compound; case; theory; remark; result
non-crystalline HfO2 carrying 6.7 OH per nm² of surface; C atom (bonded to O, and to Hf of the surface) of intact adsorbed CO, coverage 0.84 per nm²; r²SCAN+rVV10; one small patch, and a learned potential made the glass; "C–O bond length 1.13 Å; C–Hf bond length to the surface 2.58 Å; height relative to the topmost heavy atom of the surface before adsorption -1.5 Å"
non-crystalline SiO2 carrying 4.1 OH per nm² of surface; "C atom (in a molecule with no bond to the surface; bonded to O and Ru; one of 2 alike) of intact adsorbed RuCpEt(CO)2, coverage 0.69 per nm²"; r²SCAN+rVV10; "one small patch, and a learned potential made the glass; the surface is metastable, as it has a lower form"; "C–O bond length 1.15 Å; C–Ru bond length 1.86 Å; height relative to the topmost heavy atom of the surface before adsorption -1.8 Å"
bare Rh(111); "C atom (bonded to O and Co; one of 2 alike) of intact adsorbed dicobalt hexacarbonyl tert-butylacetylene, coverage 1.01 per nm²"; r²SCAN+rVV10; at best metastable, as a reacted form is lower; "C–O bond length 1.14 Å; C–Co bond length 1.74 Å; height relative to the topmost heavy atom of the surface before adsorption 3.3 Å"